First-principles data

Task: estimate the harmonic transition-state theory on optB88-vdW//rev-vdW-DF2 result for *CH2CHCH(CH2)O → *CH2CHCHCH2 + *O over Rh(100) (remark: the same calculation in rev-vdW-DF2 missed its lab check on barriers).
Answer: log10 of the forward rate constant in s⁻¹ at 200 °C 7.3, log10 of the forward rate constant in s⁻¹ at 300 °C 8.4, log10 of the forward rate constant in s⁻¹ at 400 °C 9.2 and lg(k_rev/s⁻¹) at 300 °C, site-normalised, unit coverages -0.2

Q: What does harmonic transition-state theory on r2SCAN+rVV10//rev-vdW-DF2 give for the reaction Ru(CH3)Cp(CO)2* → Ru(CH3)(CO)2* + (Cp)* on Ru(0001) precovered with 1.9 (Cp) per nm² (slab area 1.59 × 10⁻¹⁴ cm² per cell) (remark: the same calculation in rev-vdW-DF2 missed its lab check on clean surfaces' barriers; only an estimate, as no saddle converged; may be too fast, as any rise to the separated fragments isn't counted)?
A: The log10 of the forward rate constant in s⁻¹ at 200 °C is 8.3, the log10 of the forward rate constant in s⁻¹ at 300 °C is 9.1, the log10 of the forward rate constant in s⁻¹ at 400 °C is 9.7 and the log10 of the reactive sticking coefficient at 300 °C, neglecting site blocking by the layer is 0.0.